Crystal; Space group; Method; Electronic DOS in a window of about ±0.4 eV centered on the Fermi energy [states/eV per atom]; Degree of spin polarisation around E_F [%]; Largest single-site spin moment (m_max) [μB]
tetragonal Os2GdSi2; I4/mmm, #139; PBEsol+U; 0.563; -3.18; 6.907